- rhombohedral Mg2InTi3S8 (space group No. 166): r2SCAN meta-GGA largest on-site spin moment (sphere-integrated) 0.77 Bohr magnetons
- monoclinic Y8Pd2Au (space group No. 12): r2SCAN meta-GGA electric field gradient V_zz at Pd -12.0 ×10²¹ V/m², palladium electric field gradient (EFG) asymmetry parameter 0.80, magnitude of C_Q(Pd) 191 MHz, maximum palladium nuclear quadrupole resonance (NQR) frequency 52.3 MHz